HfSn2GeO8 (Immm), neutral V_O center (next to 1 Ge, 1 Hf and 1 Sn), 24-atom simulation cell; DFT-PBEsol; median of the energy distribution of optical transitions 7.060 eV
high-pressure clinoenstatite (MgSiO3); PBEsol0; theoretical largest E_g near the Fermi energy 7.280 eV; theoretical energy of the lowest unoccupied state relative to the highest occupied state 7.280 eV [experiment: MgSiO3 (enstatite, Pbca): band gap 8.8 eV (300 K, normal-incidence specular reflectance)]
Sc2PdAu (P4/mmm), (110) surface, 9.4 Å film; MS-PBEl (remark: doubtful); density of electronic states g(E) within roughly 0.2 eV on either side of the Fermi level 0.779 states/eV per atom
ordered In0.25Al0.75P (Pc), neutral V_P center (site 3 of 4), 32-atom simulation cell; DFT (r2SCAN); theoretical largest E_g near the Fermi energy 0.841 eV; theoretical energy of the lowest unoccupied state relative to the highest occupied state 0.191 eV
ScCl (R-3m), 2D sheet, 2 ML; rev-vdW-DF2; vacuum work function 4.63 eV
BaMg8Al4 (I4/mmm), neutral Al_Mg center (10-fold site), 52-atom supercell, referenced to the pure elements; hybrid DFT (HSE06) (remark: doubtful: it includes the strain energy of another functional's geometry); energy of formation -0.03 eV
AuAsTe (C2/m); PET-OMAD-S (machine-learned potential); frequency of the lowest Γ-point optical mode (negative values denote imaginary frequencies) 41.66 cm-1
BaAu2InBi (I-4m2), (100) surface, 4.7 Å film; HISS+SOC (remark: doubtful); density of electronic states g(E) within roughly 0.2 eV on either side of the Fermi level 0.544 states/eV per atom